DFT results

HSE06 predicts that NbScSr2O6 [R-3] (fixed Sr2ScBiO6 cell) has a theoretical bandgap energy of 4.46 eV.
HSE06 predicts that ZnGaScO4 [R3m] has a theoretical bandgap energy of 4.21 eV.
HSE06 predicts that InYS3 [Pnma] has a theoretical bandgap energy of 2.62 eV.
HSE06 predicts that ZnS (zinc monosulfide) [P6_3mc] (+1% uniaxial deformation along [1-100], cell otherwise fixed) has a theoretical bandgap energy of 3.22 eV. In experiments on unstrained ZnS (β, zincblende, F-43m), the band gap is 3.84 eV.